Simulation summary

r²SCAN run on Ta3Ga (Cmcm, orthorhombic) finished: absorption of a small sphere in water (400 to 700 nm) = 12 μm²/μm³, absorption of a small sphere in water (700 to 1350 nm) = 3.7 μm²/μm³
r²SCAN run on YPt2Si (Pnma) finished: absorption of a small sphere in water (400 to 700 nm) = 14 μm²/μm³, absorption of a small sphere in water (700 to 1350 nm) = 5.1 μm²/μm³
r²SCAN run on LaPtGa3 (I-4m2) finished: absorption of a small sphere in water (400 to 700 nm) = 16 μm²/μm³, absorption of a small sphere in water (700 to 1350 nm) = 6.6 μm²/μm³
r²SCAN run on Y4RuZn3 (P4/mmm) finished: absorption of a small sphere in water (400 to 700 nm) = 17 μm²/μm³, absorption of a small sphere in water (700 to 1350 nm) = 7.3 μm²/μm³